Computed values

BaIr2GaSn [P4/nmm], (100) surface, 4.4 Å film by HSE06 (remark: doubtful) → density of states within about 0.2 eV of the Fermi level 0.321 states/eV per atom
PtV$_2$S$_6$ [C2/m], nanosheet, 2 layers by LDA → density of states within about 0.2 eV of the Fermi level 0.208 states/eV per atom
YbPdZn, (001) surface slab, about 8 Å thick, with La for the outermost Yb by r²SCAN → density of states within about 0.2 eV of the Fermi level 0.524 states/eV per atom
ordered Ta$_2$W$_{0.5}$Mo$_{0.5}$ (110) surface [P4/mmm], 4.5 Å film by HSE06 (remark: doubtful) → density of states within about 0.2 eV of the Fermi level 0.773 states/eV per atom
Y$_5$S$_6$ (010) surface [C2/m], 17.3 Å film by MS1 → density of states within about 0.2 eV of the Fermi level 0.381 states/eV per atom
NiCu$_4$Al$_5$ [P4/mmm] by OFR2 → density of states within about 0.2 eV of the Fermi level 0.223 states/eV per atom
Sc$_2$Ta$_3$C$_4$ (001) surface [C2/m], 6.9 Å film by HSE06 → density of states within about 0.2 eV of the Fermi level 0.480 states/eV per atom
Hf$_5$CN$_4$ (110) surface [C2/m], 6.0 Å film by r²SCAN → density of states within about 0.2 eV of the Fermi level 0.314 states/eV per atom
Zr$_6$VGa$_2$, (10-10) surface slab, about 13 Å thick (on the ordered crystal's own axes), with Al for the outermost Ga by LDA → density of states within about 0.2 eV of the Fermi level 1.136 states/eV per atom, largest spin moment on one atom 0.000 μB
CmAs [Fm-3m] by PBEsol → density of states within about 0.2 eV of the Fermi level 0.207 states/eV per atom, mean Fermi velocity 4.744 10⁵ m/s, spin polarisation near the Fermi level 5.99 %, largest spin moment on one atom 6.654 μB
YZnSn$_2$ (100) surface [P4/nmm], 4.3 Å film by PBEsol → density of states within about 0.2 eV of the Fermi level 0.769 states/eV per atom
Mn$_2$Fe$_5$Co (100) surface [I4mm], 5.9 Å film by r²SCAN → density of states within about 0.2 eV of the Fermi level 0.756 states/eV per atom, spin polarisation near the Fermi level -60.37 %, largest spin moment on one atom 3.926 μB
Pt$_5$Ni$_4$ (001) surface [C2/m], 7.6 Å film by r2SCAN+rVV10 → density of states within about 0.2 eV of the Fermi level 0.997 states/eV per atom, spin polarisation near the Fermi level -43.22 %, largest spin moment on one atom 1.060 μB
Sr2RhGa6, (10-10) film, about 10 Å thick (on the ordered crystal's own axes) by EV93 → density of states within about 0.2 eV of the Fermi level 0.467 states/eV per atom
Ir$_2$Si (100) surface [Pnma], 13.1 Å film by HSE06 → density of states within about 0.2 eV of the Fermi level 0.372 states/eV per atom
CaRuCoAs$_2$ [I-4m2] by LDA → density of states within about 0.2 eV of the Fermi level 0.453 states/eV per atom